DFT (r2SCAN) gives wurtzite-kesterite Cu2ZnSiS4 (-1.5% biaxial strain in the (001) plane) a hole mass (harmonic mean over directions) of 0.885 m_e, an energy relative to the unstrained cell of 4.206 meV/atom and a mean in-plane stress, positive in tension of -2.438 GPa.
DFT (r2SCAN) gives Ca3V2O8 (space group C2/m) a hole mass (harmonic mean over directions) of 2.352 m_e.
MGGAC predicts that AuSbO2 (space group C2/m) has a hole mass (harmonic mean over directions) of 2.574 m_e.
DFT (r2SCAN) predicts that SrSnO3 (space group Imma) (-2% biaxial strain in the (100) plane) (remark: doubtful) has a hole mass (harmonic mean over directions) of 1.641 m_e.
rSCAN gives LaGaO3 (space group Pm-3m) (remark: doubtful) a hole mass (harmonic mean over directions) of 0.944 m_e.
EV93 predicts that Cd6S5Te (space group R3) (+0.5% uniaxial strain along [1-100]) has a hole mass (harmonic mean over directions) of 0.555 m_e.
rVV10 predicts that urea (CH4N2O) (space group P-421m) (at 6 GPa) has a hole mass (harmonic mean over directions) of 4.098 m_e.
TASK gives AsS (space group C2/c) a hole mass (harmonic mean over directions) of 0.741 m_e.
r²SCAN+rVV10 gives CsLuCl2Br2 (space group R3m) (at 0.5 GPa) a hole mass (harmonic mean over directions) of 2.213 m_e.
DFT (r2SCAN) predicts that AgIn2PSe2 (space group I-4m2) has a hole mass (harmonic mean over directions) of 0.139 m_e.
r²SCAN+D3(BJ) gives C3H5I5NNb (space group Pna21) a hole mass (harmonic mean over directions) of 3.287 m_e.
DFT (r2SCAN) predicts that HgGe2O5 (space group P-1) (remark: doubtful) has a hole mass (harmonic mean over directions) of 2.940 m_e.
rVV10 gives CdSnO2 (space group Pmm2) (at 8 GPa) a hole mass (harmonic mean over directions) of 0.319 m_e.
GLLB-SC gives Na2ZnBr4 (space group Cmmm) (+2% biaxial strain in the (001) plane, other dimensions held) (remark: doubtful) a hole mass (harmonic mean over directions) of 1.434 m_e.
r²SCAN+D3(BJ) predicts that C6H6S6 (space group P21/c) (at 3 GPa) (remark: doubtful) has a hole mass (harmonic mean over directions) of 3.660 m_e.
hybrid DFT (HSE06) gives MnTiF6 (space group P-1) (-3% biaxial strain in the (010) plane, other dimensions held) (remark: doubtful) a hole mass (harmonic mean over directions) of 1.873 m_e.